With HSE06, we obtain for a neutral Si vacancy in LaAu6Si2 [P4/mmm] (36-atom cell) a density of states within about 0.4 eV of the Fermi level of 0.284 states/eV per atom.

With r²SCAN, we obtain for Zr on the W site (ZrW) in monoclinic zinc tungstate (1 in 8) a lattice constant a of 4.684 Å, a lattice constant b of 5.726 Å, a lattice constant c of 4.938 Å, a mean distance from the doped site to its 6 nearest neighbours of 2.103 Å and a change in volume per atom of 0.752 %.

Calculations on Ag on the Y site (AgY) in AlB2-type yttrium diboride (1 in 8) with LDA yield a density of states within about 0.4 eV of the Fermi level of 0.306 states/eV per atom.

Calculations on Re substituting for Nb in 1T-NbSe2 [P-3m1] (1 in 9) with optB88-vdW yield a density of states within about 0.4 eV of the Fermi level of 0.421 states/eV per atom.

Calculations on Hf3ZrSe4H8 [R3m] with HSE06 yield a density of 8.236 g/cm³, a mean distance to the nearest neighbour of 2.165 Å, a lattice constant a of 6.956 Å, a lattice constant c of 13.72 Å, a mean distance from Hf to its 6 nearest neighbours of 2.086 Å and a mean distance from Zr to its 6 nearest neighbours of 2.097 Å.

With HSE06, we obtain for a (110) film of Fe2Ge (about 11 Å thick, with Mn for the outermost Fe) a magnetic moment of 2.1 μB per atom.

With HISS, we obtain for a (100)-oriented CaAu2Zn5 surface [Immm, No. 71] (9.5 Å film) a work function of 3.8 eV.

With rMS-RPBEl, we obtain for TiIrCuAl [F-43m, No. 216] (remark: doubtful: it includes the strain energy of another functional's geometry) a formation energy of -0.7 eV per atom.

With PBEsol, we obtain for Lu3Sc3Al2N [Fmm2, No. 42] a formation energy of -0.7 eV per atom.

Calculations on a (001)-oriented vanadium surface [Pm-3n, No. 223] (11.2 Å film) with HSE06 yield a theoretical band gap of 0.0 eV. In the lab, bulk V (phase not stated) shows a band gap of 0 eV (metallic, no gap).

Calculations on ordered K0.25Na1.75O [Imm2, No. 44] with HSE06 yield a formation energy of -1.1 eV per atom.

Calculations on YSc4Hf [Amm2, No. 38] with HSE06 yield a theoretical band gap of 0.0 eV.

With r2SCAN+SOC, we obtain for Ti3AuAl2 [Cmmm, No. 65] a density of states within about 0.2 eV of the Fermi level of 0.928 states/eV per atom.

With r2SCAN+SOC, we obtain for a (100)-oriented Hf3NbCN2 surface [I4mm, No. 107] (11.2 Å film) (remark: doubtful: it includes the strain energy of another functional's geometry) a surface energy of 1.7 J/m².

Calculations on Se on the S site (SeS) (site 1 of 2) in Sc4S3 [Cmmm, No. 65] (1 in 12) with PET-OMAD-S (machine-learned potential) yield a substitution energy of 0.8 eV.

With r2SCAN+SOC, we obtain for Ir4AgRh2 [Amm2] (remark: doubtful: it includes the strain energy of another functional's geometry) an energy of mixing from Ir4Rh3 and Ir4Ag3 in the I4/mmm structure of 113.5 meV/atom.

Calculations on a neutral Si antisite on the Sn site (SiSn) (next to 4 Ge) in SnGe4Si [Pm, No. 6] (24-atom cell, from the pure elements) with BEEF-vdW (remark: doubtful: it includes the strain energy of another functional's geometry) yield a formation energy of -0.3 eV.

With HSE06, we obtain for a (100)-oriented Zr4N3 surface [I4/mmm, No. 139] (4.5 Å film) (remark: doubtful) a work function of 2.4 eV.

With HSE06, we obtain for Ti2Cu3Al3 [Pmmm, No. 47] a density of states within about 0.4 eV of the Fermi level of 0.537 states/eV per atom.

With rVV10, we obtain for a sheet of BaV2F12 [P1, No. 1] (2 layers) an ionization energy of 10.0 eV.

With PBEsol, we obtain for MnGa12 [Im-3, No. 204] a bulk modulus of 76 GPa.

With r2SCAN+D3(BJ)-ATM, we obtain for Bi on the Te site (BiTe) in Cu2CdGeSe3Te [Cm, No. 8] (1 in 4) a net spin moment of the cell of 0.926 μB and a largest spin moment on one atom of 0.169 μB.

Calculations on a neutral Pd vacancy (VPd) (site 2 of 4) in Pd13Tl9 [P-3m1, No. 164] (44-atom cell, Tl-rich) with SevenNet-0 (machine-learned potential) yield a formation energy of 0.2 eV.

With HSE06, we obtain for a neutral Nb-on-Au antisite in Ta3Nb2Au [P4/mmm] (24-atom cell) a density of states within about 0.4 eV of the Fermi level of 0.730 states/eV per atom.